| compound | case | functional | remark | result |
|---|---|---|---|---|
| uncovered (10-10) surface of hexagonal wurtzite-type ZnO | ordered monolayer of the phosphonic acid C2H7O3P (R-PO(OH)2 → RPO3H* + H*, R = ethyl, H* on a surface anion), 2-molecule cell, 2.39 molecules/nm² | BEEF-vdW on rev-vdW-DF2 geometries | not checked against measurements; protons moved, so the layer isn't quite the equation's product | reaction energy per molecule (from the uncoated surface and the gas, negative if favourable) -3.09 eV |
| β-Ga2O3, clean (010) surface | ordered monolayer of the sulfonic acid C10H5F17O3S (R-SO3H → RSO3* + H*, R = 1H,1H,2H,2H-perfluorodecyl, H* on a surface anion), 2-molecule cell, 2.91 molecules/nm² | BEEF-vdW on rev-vdW-DF2 geometries | not checked against measurements; the uncoated surface has a lower, rebuilt form | reaction energy per molecule (from the uncoated surface and the gas, negative if favourable) -3.27 eV |
| bare (100) surface of ZrN | ordered monolayer of the carboxylic acid C19H38O2 (R-COOH → RCOO* + ½ H2, R = octadecyl), 1-molecule cell, 4.77 molecules/nm² | BEEF-vdW on rev-vdW-DF2 geometries | not checked against measurements | reaction energy per molecule (from the uncoated surface and the gas, negative if favourable) -3.96 eV; work function of the uncoated surface 2.71 eV |
| clean monoclinic WO3(001) | ordered monolayer of the carboxylic acid C12H25NO2 (R-COOH → RCOO* + H*, R = 11-aminoundecyl, H* on a surface anion), 1-molecule cell, 1.84 molecules/nm² | r2SCAN+rVV10 on rev-vdW-DF2 geometries | not checked against measurements; protons moved, so the layer isn't quite the equation's product | reaction energy per molecule (from the uncoated surface and the gas, negative if favourable) -2.25 eV |
| clean rutile SnO2(110) slab | ordered monolayer of the thiol C6HF5S (R-SH → RS* + H*, R = pentafluorophenyl, H* on a surface anion), 2-molecule cell, 3.11 molecules/nm² | rev-vdW-DF2 | not checked against measurements; sensitive to the slab's thickness | reaction energy per molecule (from the uncoated surface and the gas, negative if favourable) -1.98 eV; reaction energy per area (from the uncoated surface and the gas, negative if favourable) -6.2 eV/nm² |
| bare (100) surface of TiC | ordered monolayer of the phosphonic acid C4H11O3P (R-PO(OH)2 → RPO3H* + ½ H2, R = butyl), 2-molecule cell, 4.29 molecules/nm² | optB88-vdW on rev-vdW-DF2 geometries | not checked against measurements | reaction energy per molecule (from the uncoated surface and the gas, negative if favourable) -2.36 eV |
| bare (111)-oriented silver surface | ordered monolayer of the carboxylic acid C12H24O3 (R-COOH → RCOO* + ½ H2, R = 11-hydroxyundecyl), 1-molecule cell, 4.63 molecules/nm² | optB88-vdW on rev-vdW-DF2 geometries | not checked against measurements | reaction energy per molecule (from the uncoated surface and the gas, negative if favourable) -1.68 eV |
| bare (110) surface of NiAl | ordered monolayer of the alcohol C8H18O (R-OH → RO* + ½ H2, R = octyl), 1-molecule cell, 4.33 molecules/nm² | BEEF-vdW on rev-vdW-DF2 geometries | not checked against measurements | reaction energy per molecule (from the uncoated surface and the gas, negative if favourable) -1.24 eV; work function of the uncoated surface 4.90 eV |
| 4H-SiC(0001), with one OH on each top Si atom | ordered monolayer of the silanetriol C11H26O4Si (O-H* + R-Si(OH)3 → O-Si(OH)2R* + H2O, R = 11-hydroxyundecyl), 3.49 molecules per nm², 2 per cell | r2SCAN+rVV10 on rev-vdW-DF2 geometries | not checked against measurements; on the hexagonally stacked one of this polytype's two terraces; the silanes aren't cross-linked | reaction energy per molecule (from the uncoated surface and the gas, negative if favourable) -1.36 eV |
| bare (100)-oriented copper surface | ordered monolayer of the thiol C11H22S (R-SH → RS* + ½ H2, R = undec-10-enyl), 1-molecule cell, 3.94 molecules/nm² | optB88-vdW on rev-vdW-DF2 geometries | not checked against measurements; without the metal adatoms that real thiolates bind | reaction energy per molecule (from the uncoated surface and the gas, negative if favourable) -2.57 eV |
| bare tetragonal SrTiO3(001), TiO2-ended | ordered monolayer of the alcohol C18H38O (R-OH → RO* + H*, R = octadecyl, H* on a surface anion), 1-molecule cell, 3.3 molecules/nm² | r2SCAN+rVV10 on rev-vdW-DF2 geometries | not checked against measurements | reaction energy per molecule (from the uncoated surface and the gas, negative if favourable) -3.05 eV |
| bare (111)-oriented aluminum surface | ordered monolayer of the sulfonic acid C4H10O3S (R-SO3H → RSO3* + ½ H2, R = butyl), 1-molecule cell, 4.84 molecules/nm² | BEEF-vdW on rev-vdW-DF2 geometries | not checked against measurements; a thicker slab binds a little more weakly | reaction energy per molecule (from the uncoated surface and the gas, negative if favourable) -1.98 eV |
| bare WC(0001), ending in W | ordered monolayer of the carboxylic acid C13H26O2 (R-COOH → RCOO* + ½ H2, R = dodecyl), 2-molecule cell, 5.47 molecules/nm² | r2SCAN+rVV10 on rev-vdW-DF2 geometries | not checked against measurements; a carboxylate has bent over, and binds through its carbon too | reaction energy per molecule (from the uncoated surface and the gas, negative if favourable) -3.14 eV |
| bare (111)-oriented rhodium surface | ordered monolayer of the alkyne C10H18 (R-C≡CH → RCC* + ½ H2, R = octyl), 2-molecule cell, 4.6 molecules/nm² | r2SCAN+rVV10 on rev-vdW-DF2 geometries | not checked against measurements | reaction energy per molecule (from the uncoated surface and the gas, negative if favourable) -2.84 eV; work function of the uncoated surface 5.25 eV |
| H-saturated diamond(111) with a single H bonded to each surface C atom | ordered monolayer of the alkene C10H20 (C-H* + R-CH=CH2 → C-CH2CH2R*, R = octyl), 1-molecule cell, 4.56 molecules/nm² | optB88-vdW on rev-vdW-DF2 geometries | not checked against measurements | reaction energy per molecule (from the uncoated surface and the gas, negative if favourable) -1.25 eV |
| bare GaN(10-10) | ordered monolayer of the thiol C11H24OS (R-SH → RS* + H*, R = 11-hydroxyundecyl, H* on a surface anion), 4.06 molecules per nm², 2 per cell | optB88-vdW on rev-vdW-DF2 geometries | not checked against measurements | reaction energy per molecule (from the uncoated surface and the gas, negative if favourable) -4.15 eV |